Computed values

According to transition-state theory on rev-vdW-DF2//r²SCAN+rVV10, tetraisopropoxohafnium adsorbed on a full inhibitor layer of acetic acid (bound by AcOH + OH* → C2H3O2* + H2O; 3.4 per nm²) on a-SiO$_2$ with a surface OH coverage of 4.1 per nm² (in-plane cell area 1.45 nm², pressure of the gas 10 Pa) (remark: not checked against measurements; one patch of a glass that a learned potential made; the slab has a lower form; with estimated vibrations) has a lg θ$_{eq}$ for molecular adsorption at 250 °C, with no reactions considered of -6.9.